Compound	Case	Theory	Remark	Zr 3d5/2 binding energy (referenced to the vacuum level of the adsorbate-free surface, calibrated to one measured line) [eV]
hydroxylated (-111) face of monoclinic-phase ZrO2 bearing 4.5 bridging OH groups per square nanometer	surface Zr atom (bonded to 6 O, and to S of the adsorbate; 1.2 Å below the adsorbate-free surface's top heavy atom) beside reacted BuSH (split into C4H9S (on Zr) and H (on O)), adsorbate coverage of 0.75 per nm²	HSE06 ΔSCF on r2SCAN+rVV10 geometries	its lab check passed, but had no case like this; its calibration, in a metal, may not carry over; other products may be lower; less sure for a transition metal in a compound	186.05